Computed values

formula; case; method; remark; lower bound on log10 of the ratio of the uptake rate on Cl-terminated Si to that on SiO2 at 150 °C; lower bound on log10 of the ratio of the uptake rate on Cl-terminated Si to that on SiO2 at 250 °C; lower bound on log10 of the ratio of the uptake rate on Cl-terminated Si to that on SiO2 at 350 °C; upper bound on log10 of the ratio of the uptake rate on Cl-terminated Si to that on SiO2 at 150 °C; upper bound on log10 of the ratio of the uptake rate on Cl-terminated Si to that on SiO2 at 250 °C; upper bound on log10 of the ratio of the uptake rate on Cl-terminated Si to that on SiO2 at 350 °C
2×1 reconstruction of Si(100) saturated with one Cl per dimer atom, compared against amorphous SiO2 carrying 4.1 OH per nm²; initial uptake of bis(cyclopentadienyl)ruthenium with no inhibitor, precursor pressure of 10 Pa; transition-state theory on optB88-vdW//r²SCAN+rVV10 (no better than guessing on published processes); "r2SCAN+rVV10 missed its lab check on sticking probabilities; first steps on ideal surfaces, not a film's selectivity; one patch of a glass that a learned potential made; the limits are for a further step that takes 1 s or no time; the slab has a lower form; this approach missed its lab check on selectivity; uptake on Cl-terminated Si may be too high"; -33.9; -28.4; -25.5; -24.9; -21.1; -18.6